DFT results

When cubic Cu₂LaMg (#225) (no spin) is calculated with DFT (PBE), the computed E_gap is 0.00 eV.
When CsKTa2O6 (C2/m) is calculated with hybrid DFT (HSE06), the computed E_gap is 5.20 eV.
When tetragonal InLi₅Te₄ (#82) is calculated with HSEsol, the computed E_gap is 2.60 eV.
We ran hybrid DFT (HSE06) on orthorhombic CrLiO₄Ta (#74) and found that its computed E_gap is 1.83 eV.
Measurements on O4TaY (phase not stated) find an optical gap of 5.2 eV (luminescence excitation spectrum). When T-O₄TaY (#88) is calculated with DFT (r2SCAN), the computed E_gap is 4.94 eV.
We ran DFT (PBE) on tetragonal Ca₂SrTl (#82) and found that its computed E_gap is 0.00 eV.
When RbNaCdO2 (Pnma) is calculated with hybrid DFT (HSE06), the computed E_gap is 2.65 eV.
When tetragonal Ac₂AgIn (#123) is calculated with DFT (r2SCAN), the computed E_gap is 0.00 eV.
We ran hybrid DFT (HSE06) on orthorhombic Li₂O₅Si₂ (#37) and found that its computed E_gap is 7.13 eV.
When monoclinic BiO₄V (#11) is calculated with DFT (r2SCAN), the computed E_gap is 3.16 eV.
When orthorhombic N₂S₃Sc₄ (#58) is calculated with DD-RSH-CAM, the computed E_gap is 2.43 eV.
When cubic Ca₃In (#225) is calculated with DFT (PBE), the computed E_gap is 0.00 eV.
We ran r2SCAN+rVV10 on rhombohedral BrNZr (#166) and found that its computed E_gap is 1.72 eV.
When Na3Ir4Si4 (I-43m) is calculated with DFT (PBE), the computed E_gap is 0.00 eV.
We ran hybrid DFT (HSE06) on hexagonal ordered GaSe₀.₅S₀.₅ (#186) and found that its computed E_gap is 2.11 eV.
When monoclinic CsLiO₄S (#14) is calculated with r2SCAN0, the computed E_gap is 8.43 eV.
When orthorhombic CuK₂Se₄Ta (#70) is calculated with DFT (r2SCAN), the computed E_gap is 1.75 eV.
When monoclinic Ag₃F₇Si (#8) is calculated with hybrid DFT (HSE06), the computed E_gap is 3.41 eV.
When rhombohedral KSe₂Y (#166) is calculated with r2SCAN+rVV10, the computed E_gap is 2.28 eV.
We ran hybrid DFT (HSE06) on monoclinic I₆PtRa (#15) and found that its computed E_gap is 1.30 eV.
When monoclinic BPS₆Zn₂ (#5) is calculated with HSEsol, the computed E_gap is 3.33 eV.
When orthorhombic MgO₃V (#62) is calculated with DFT (r2SCAN), the computed E_gap is 0.00 eV.
We ran hybrid DFT (HSE06) on rhombohedral Bi₄F₄La₂Te₇ (#166) and found that its computed E_gap is 1.25 eV.
We ran DFT (r2SCAN) on trigonal C₃HfW₂ (#164) and found that its computed E_gap is 0.00 eV.